Q: What does r2SCAN+rVV10 give for Cu(100) slab, initially bare, with I surface coverage of 3.9 atoms per square nanometre (1.01 nm² slab cell) (remark: from a provisional projection)?
A: The ⟨ICOHP⟩ of intact Cu–Cu back bonds, before modification, surface Cu sites taking up 1 added I is -0.91 eV and the final-state average ICOHP of the unbroken back bonds to Cu of surface Cu atoms having 1 added I neighbors is -0.88 eV.